Calculated properties

* Ti3SnO8 [P2]: DFT-PBEsol formation energy -2.8 eV/atom
* Hf3ZrN4 [P-6m2]: DFT-r2SCAN formation energy -1.9 eV/atom
* TlCuHfS3 [Cmcm]: DFT-r2SCAN formation energy -1.2 eV/atom
* tetragonal BaO2 [I4/mmm]: r²SCAN0 formation energy -2.1 eV/atom [experimental value: formation enthalpy -144.22 kcal/mol, or -2.0847 eV/atom]
* Sr2IrGa [Amm2]: DFT-r2SCAN formation energy -0.5 eV/atom
* Cu2MgSiTeSe3 [Cm]: DFT-r2SCAN formation energy -0.6 eV/atom
* CaGeN [P4/nmm]: DFT-r2SCAN formation energy -0.8 eV/atom
* rock salt barium telluride: r²SCANh formation energy -2.2 eV/atom [experimental value: formation enthalpy -269.6 kJ/mol]